Compound & Method & Total energy change from the initial state [eV] \\
\hline
HfO2: monoclinic HfO2 with 1 F and 2 H added, and 1 O removed, in charge state +1, structure 4009b1 & r2SCAN & -0.45 \\
Si: silicon with 2 Pt and 2 H added, structure 23f818 & PBEsol & -1.05 \\
MgO: MgO with 2 B and 1 H added, and 3 Mg removed, in charge state −2, structure ae6e55 & PBEsol & 0.11 \\
(0001) face of ruthenium with 1 F and 2 H as extra atoms (structure ID 96262a) & PBEsol & -3.73 \\
Ge: germanium with 1 O, 2 P and 1 H added, and 2 Ge removed, in charge state +1, structure 00e18d & PBEsol & 0.59 \\
SiC: 4H-SiC with 3 H added and 1 Si removed, in charge state +1, structure 67870a & r2SCAN & -2.61 \\
WSe2: monolayer WSe2 with 2 O and 1 H added, and 1 Se removed, structure fa8547 & r2SCAN & -3.69 \\
Al2O3: α-Al2O3 with 4 N added and 2 O removed, in charge state −2, structure f85979 & PBEsol & -0.71 \\
CdTe: CdTe with 1 In and 1 P added, and 1 Cd and 2 Te removed, in charge state −2, structure 1dc9ef & PBEsol & 0.15 \\
SiO2: α-quartz with 1 N and 3 H added, in charge state +1, structure 0f9bcb & PBEsol & -6.30 \\
GaN: GaN with 1 C, 1 Mg and 1 H added, and 2 Ga removed, in charge state +1, structure aae839 & PBEsol & -1.63 \\
BN: monolayer hexagonal BN with 1 Al and 4 C added, and 1 B removed, structure 01281e & PBEsol & 0.21 \\